Computed values

Crystal  Symmetry  System  Theory  Remark  Direction-averaged hole mass m_h (harmonic mean) [m0]
YScO₃  P6₃/mmc  under biaxial strain of -1.5% in the (0001) plane  DFT (PBE)  doubtful  1.421